With PBEsol, we obtain for ordered In0.5Ga0.5As0.5Sb0.5(11-20) surface (R3m) (t_film = 8.6 Å) a surface energy of 0.37 J/m².
With LDA, we obtain for TlAlSSe(11-20) surface (R3m) (t_film = 3.7 Å) a surface energy of 0.24 J/m².
With PBE, we obtain for Ca2OsH6(111) surface (Fm-3m) (t_film = 12.4 Å) (remark: doubtful: it includes the strain energy of another functional's geometry) a surface energy of 0.50 J/m².
With PBEsol, we obtain for Li2MgPb(0001) surface (P6_3/mmc) (t_film = 8.6 Å) a surface energy of 0.33 J/m².